Calculated properties

## orthorhombic C3Si (Pmma, no. 51), +4.5% biaxial strain parallel to (001)
HSE06 hybrid DFT results
a: 2.914 Å
lattice parameter b: 2.926 Å
cell parameter along the c axis: 7.952 Å
ρ_calc: 3.140 g/cc
average nearest-neighbour interatomic distance: 1.732 Å
minimum first-shell coordination distance d_min of C: 1.692 Å

## trigonal Hf4ZrS9Te (P3m1, no. 156), +1% biaxial strain parallel to (0001)
r2SCAN+D3(BJ) results
near-Fermi-level density of states (DOS, window half-width ≈ 0.4 eV): 0.186 states/eV per atom
E_strain: 1.985 meV/atom
average in-plane normal stress (+ tensile, − compressive): 1.532 GPa